DFT results

Sb<sub>2</sub>Se<sub>2</sub>Te in R-3m, #166, 2D sheet, 2 layers
functional: WC
theoretical band gap: 0.38 eV

SnPtSe4, sheet
functional: PBEsol
remark: doubtful
mean electron effective mass: 0.76 m_e

Ge<sub>5</sub>Si in P3m1, #156
functional: r²SCAN
theoretical widest gap near the Fermi level: 0.225 eV
theoretical gap between filled and empty levels: 0.225 eV

strontium calcium hydride SrCaH<sub>4</sub> in Pmc2<sub>1</sub>, #26, (010)-oriented surface, 13.9 Å film
functional: HSE06+D3(BJ)
ionization energy: 4.50 eV